Simulation summary

Formula	Symmetry	Case	Method	Surface energy σ [J m-2]
zinc carbodiimide (ZnCN2)	I-42d, no. 122	(110)-oriented surface	r²SCAN+rVV10	0.53
BaYCl5	C2/c	(131) surface	r2SCAN	0.27
(001) Al6IrPr surface	P4/mmm, no. 123	-	r2SCAN	1.35
(10-14) HoKO2 surface	R-3m, no. 166	-	r2SCAN	0.70